CaAs (P63/mmc) (NiAs-type starting geometry) was studied in LDA, where its ΔE_f equals -0.85 eV/atom. Within r²SCAN, Lu2ScCuO6 (P-1) is found to have a ΔE_f of -3.08 eV/atom. Ag7Ga (Fmmm) was studied in LDA, where its ΔE_f equals -0.03 eV/atom. PbMgSe2 (P4/mmm) (P-1 order with 67% unlike pairs) was studied in PET-OMat-S (machine-learned potential), where its ΔE_f equals -0.77 eV/atom. In the lab, AgGaS2 (I-42d) shows a formation enthalpy of -302.8 kJ/mol (298 K, EMF). AgGaS2 (silver gallium disulfide) (R-3m) was studied in rMS-RPBEl (remark: doubtful: it includes the strain energy of another functional's geometry), where its ΔE_f equals -0.22 eV/atom. Within PET-OMAD-S (machine-learned potential), Ti5NbIr6 (Immm) is found to have a ΔE_f of -0.82 eV/atom. Within GGA-PBEsol, TiMoPdSi3 (Amm2) is found to have a ΔE_f of -0.43 eV/atom. Fe5Co2Pt (R3m) was studied in HSE06, where its ΔE_f equals -0.28 eV/atom. MgAl2N (P63/mmc) was studied in GGA-PBEsol, where its ΔE_f equals -0.43 eV/atom. Zn2SO4 (P2/c) was studied in rev-vdW-DF2, where its ΔE_f equals -1.29 eV/atom. Within r²SCAN+rVV10, AuSnBi (R-3m) (remark: doubtful: it includes the strain energy of another functional's geometry) is found to have a ΔE_f of -0.02 eV/atom. α-silver gallate (R-3m) was studied in BLYP, where its ΔE_f equals -1.28 eV/atom. SrAt2 (P-3m1) was studied in r²SCAN+D3(BJ), where its ΔE_f equals -1.96 eV/atom. Experimentally, Ni2Al3 (δ, P-3m1) has a formation enthalpy of -282.6 kJ/mol. Within rMS-RPBEl, Ni2Al3 (I4/mmm) is found to have a ΔE_f of -0.54 eV/atom. Ba4Ge (I4/m) was studied in r²SCAN, where its ΔE_f equals -0.31 eV/atom. Within GGA-PBEsol, SrNiSb2O6 (R3) is found to have a ΔE_f of -1.58 eV/atom. Within TM, CuGaSTe (R3m) (remark: doubtful: it includes the strain energy of another functional's geometry) is found to have a ΔE_f of -0.20 eV/atom. ordered Rb2Zn0.5Cd0.5Ge0.5Sn0.5 (Cm) was studied in GGA-PBEsol, where its ΔE_f equals -0.13 eV/atom. OsNi6Cu (P4/mmm) was studied in OFR2 (remark: doubtful: it includes the strain energy of another functional's geometry), where its ΔE_f equals 0.06 eV/atom. Within GGA-PBEsol, KYIn2I6 (R3) is found to have a ΔE_f of -1.20 eV/atom. MnFe2Si (Pm-3m) was studied in PET-OMat-S (machine-learned potential) (remark: not the ground state), where its ΔE_f equals -0.28 eV/atom. Within r²SCAN+D3(BJ)-ATM, Sr2RuZnO6 (I4/m) is found to have a ΔE_f of -2.11 eV/atom. Within PET-OMat-S (machine-learned potential), AgCuAl2Te4 (I-4) is found to have a ΔE_f of -0.35 eV/atom. Within r²SCAN+rVV10, BaHfSe3 (I4/mcm) (remark: doubtful: it includes the strain energy of another functional's geometry) is found to have a ΔE_f of -1.91 eV/atom. ULa2O6 (P-3m1) was studied in HSE06 (remark: doubtful: it includes the strain energy of another functional's geometry), where its ΔE_f equals -3.55 eV/atom. Within MACE-MPA-0 (machine-learned potential), CaPbHfNbO6 (P4/nmm) is found to have a ΔE_f of -2.74 eV/atom. Within r²SCAN+D4, Rb3K3Cd6AsP5 (P31m) (remark: doubtful: it includes the strain energy of another functional's geometry) is found to have a ΔE_f of -0.44 eV/atom. Within r²SCAN, HgZn5Se2Te4 (P3m1) is found to have a ΔE_f of -0.55 eV/atom. CsMg2Zn2As3 (Pmmm) was studied in GGA-PBEsol, where its ΔE_f equals -0.48 eV/atom. Within LDA, BaFePtO6 (P-31c) (in the ferromagnetic phase) (remark: doubtful: it includes the strain energy of another functional's geometry) is found to have a ΔE_f of -1.75 eV/atom. Within SevenNet-0 (machine-learned potential), Ba2Ti2SnO8 (C2/m) is found to have a ΔE_f of -2.75 eV/atom. Nb2MnIr2NiAl2 (P-4m2) was studied in BLYP (remark: doubtful: it includes the strain energy of another functional's geometry), where its ΔE_f equals -0.55 eV/atom.